First-principles data

Formula  Case  Method  Remark  Lower limit of log10 of the uptake rate on Pt(111) over that on SiOCH (250 °C)  Lower limit of log10 of the uptake rate on Pt(111) over that on SiOCH (350 °C)  Upper limit of log10 of the uptake rate on Pt(111) over that on SiOCH (250 °C)  Upper limit of log10 of the uptake rate on Pt(111) over that on SiOCH (350 °C)
bare Pt(111) versus methylated amorphous SiO2 (a model of SiOCH), with 2.8 Si-CH3 and 1.4 OH per nm²  initial uptake of tricarbonyl(2,3-dimethylbutadiene)ruthenium with no inhibitor, precursor at 10 Pa  transition-state theory on rev-vdW-DF2//r2SCAN+rVV10 (no better than guessing on published processes)  this method missed its lab check on sticking probabilities; first steps on ideal surfaces, not a film's selectivity; one patch of a glass that a learned potential made; the limits are for a further step that takes 1 s or no time; the slab may have a lower form; this approach missed its lab check on selectivity; uptake on Pt(111) may be too high; uptake on SiOCH may be too low  12.6  11.6  15.0  14.0